Computed values

* Y$_{2}$Ni$_{2}$Sn(100) surface (P4/mbm, #127), 3.6 Å film: DFT-r2SCAN N(E) within ~0.2 eV of E$_{F}$ 0.724 states/eV per atom
* CrAl$_{12}$, (001)-oriented film, about 8 Å thick, with Ga for the outermost Al: HSEsol (remark: doubtful) N(E) within ~0.2 eV of E$_{F}$ 0.334 states/eV per atom, maximum spin magnetic moment on a single atom 3.009 Bohr magnetons
* ErAg2In (Fm-3m), (110) surface, 4.9 Å film: DFT-PBEsol N(E) within ~0.2 eV of E$_{F}$ 2.187 states/eV per atom, spin polarisation in the vicinity of the Fermi level -79.14 %, maximum spin magnetic moment on a single atom 2.350 Bohr magnetons
* CaY$_{2}$As$_{2}$ (P4/mbm, #127): DFT-HSE06 N(E) within ~0.2 eV of E$_{F}$ 0.142 states/eV per atom